Formula & Space group & Case & Method & Result \\
\hline
Sc$_{3}$AsS$_{2}$ & P$\bar{3}$m1 & - & PET-OMat-S (machine-learned potential) & lowest optical phonon at the zone centre (negative if imaginary) 129.8 cm⁻¹ \\
MnFe2Si & Fm-3m & +1.6% biaxial strain in the (110) plane, other dimensions held & GGA-PBEsol & lowest optical phonon at the zone centre (negative if imaginary) 230.5 cm⁻¹ \\
Cd$_{7}$S$_{2}$Se$_{3}$Te$_{2}$ & R3m & - & PET-MAD-S 1.6+D3(BJ) (machine-learned potential) & lowest optical phonon at the zone centre (negative if imaginary) 18.53 cm⁻¹; mean lattice thermal conductivity at 300 K 3.279 W/(m K); lattice thermal conductivity across the c axis at 300 K 3.389 W/(m K); lattice thermal conductivity along the c axis at 300 K 3.059 W/(m K); mean lattice thermal conductivity at 300 K with a single isotope of each element 3.332 W/(m K) \\
TaNa$_{2}$RbSe$_{4}$ & I$\bar{4}$2m & - & r2SCAN+D3(BJ) & lowest optical phonon at the zone centre (negative if imaginary) 44.37 cm⁻¹; mean electronic relative permittivity 4.063; long-wavelength refractive index (mean over directions) 2.016; birefringence (extraordinary less ordinary index) 0.009 \\